DFT results

Task: estimate the r2SCAN+rVV10 result for F2 on Si-CH3-terminated α-cristobalite SiO2(101) (4.9 Si-CH3 per nm²) (not dissociated, surface concentration 0.61E14 cm-2) (remark: not checked against measurements; at best metastable, as a reacted form is lower in r2SCAN+rVV10).
Answer: adsorption energy (negative if bound) -0.21 eV